DFT results

We ran DFT-r2SCAN on S_Al at the Σ5(210)[001] STGB in NiAl (CsCl structure) (segregant areal density 1.36 nm^-2) (remark: not checked against measurements) and found that its segregation energy from the same sort of site in bulk NiAl (negative if bound) (most stable site) is -1.90 eV.